| Formula | Symmetry | Case | Method | Remark | Result |
|---|---|---|---|---|---|
| B₂H₆ on an unpassivated Si(100) wafer surface, p(2×2) with buckled dimers | - | undissociated, 0.85 molecules/nm² | r2SCAN+rVV10 | this method missed its lab check; at best metastable, as a reacted form is lower in r2SCAN+rVV10 | adsorption energy (negative if bound) -0.42 eV |
| splitting of a free RuBr₃ molecule into neutral RuBr₂ and Br fragments | - | - | ωB97M-V//ωB97X-D3(BJ) | not checked against measurements | 0 K bond dissociation energy 1.77 eV |
| amorphous In-Ga-Zn oxide (In:Ga:Zn = 4:2:3) | - | Zn atom (neighbours O at 1.99, 2.00, 2.04 and 2.06 Å; nearest metal Zn at 3.05 Å; 3.54 Å from the defect) at interstitial H (charge +1; as a hydroxyl; nearest metals Zn at 2.5 Å, In at 2.6 Å, Ga at 2.6 Å, In at 3.3 Å and Ga at 3.4 Å) | r²SCAN | not checked against measurements; a learned potential made the glass; includes a lasting rearrangement of the glass; without the cell's charged background, about 0.2 eV higher per unit of positive charge; with the core hole its sign may differ | initial-state Zn 1s core-level binding energy shift relative to the Zn average in the defect-free film 0.06 eV; defect-induced initial-state shift in the Zn 1s binding energy of the same atom -0.15 eV |
| Ru (0001), bare | - | bis(ethylcyclopentadienyl)ruthenium adsorbed on a full inhibitor layer of chlorotrimethylsilane (bound by SiMe3Cl → SiC3H8Cl* + ½ H2; 1.9 per nm²), 1.57 nm² supercell | r2SCAN+rVV10 | not checked against measurements | ΔE_ads for the molecularly adsorbed state (negative = stable) -1.07 eV |
| cubic SrTiO3 | Pm-3m | Co on Ti's site, in the growth that favours it most, with chemical potentials relative to the elements of -1.92 eV for Co and -8.87 eV for Ti | r2SCAN with HSE06 band edges | the defect may not keep this charge in a larger cell; not checked against measurements | defect formation energy of the +3 charge state for EF at the valence band edge -0.74 eV |
| perovskite (SrTiO₃)_4 containing 1 substitutional Zr at Ti positions | - | (111) film clamped to the lattice of SrRuO3, space group P1, pseudocubic axes a ≤ b ≤ c, single domain at 0 K and fixed strain | r2SCAN+rVV10 with PBEsol's Born charges and ε∞ | this method missed its lab check; for one orientation of the dopants; seems to include a switch that may be irreversible; the cell is polar, so this may be a frozen ferroelectric's response; omits the quantum motion that keeps real SrTiO3 non-polar | effective dielectric constant perpendicular to the film plane over a ±1 MV/cm field range 153; out-of-plane ΔP at 1 MV/cm (stiffer polarity) 10.10 μC/cm²; electrostatic energy density stored at 1 MV/cm in the dielectrically stiffer direction along the film normal 4.24 J/cm³ |
| TMGa adsorbed on the clean W(110) surface | - | coverage 0.88 per nm², reacted: split into GaCH3 (on W) and 2 × CH3 (on W), 2 Ga-C bonds opened | r2SCAN+rVV10 | this method missed its lab check; other products may be lower | reactive adsorption energy from the gas (negative if exothermic) -4.18 eV |
| gaseous GeClI⁻ | - | doublet, anion of: chloroiodogermylene | ωB97X-D3(BJ) | - | Hirshfeld charge q(Ge) -0.21 e; Hirshfeld charge q(Cl) -0.38 e; Hirshfeld charge q(I) -0.41 e; Hirshfeld ρs(Ge) 0.84; Hirshfeld ρs(Cl) 0.07; Hirshfeld ρs(I) 0.08 |